{"compound": "cubic Fe1 Mn4 Rh7 Si4", "space_group": "No. 215", "method": "PET-OMat-S (machine-learned potential)", "remark": "doubtful: the cell and its end members may not have kept one structure", "formation energy referenced to the Fm-3m phases of MnFe2Si and MnRh2Si [meV per atom]": 8.322}